Task: estimate the band alignment (HSE06, as a correction to r²SCAN+rVV10) result for SrSnF6(11-20) [P-31c] (against: CdTe) (remark: about 0.5 eV less on a face of like energy).
Answer: hole barrier height Φh from CdTe (HSE06, most stable facet) 6.03 eV